Simulation summary

the fcc Cu Σ3(112)[1-10] symmetric tilt GB with Ni solute (segregant areal density 1.6 nm^-2) was studied in RPBE (remark: the same calculation in r2SCAN missed its lab check; the solute's site lies off the boundary plane), where its segregation energy from its most stable site in bulk Cu (negative if bound) (most stable site) equals -0.02 eV.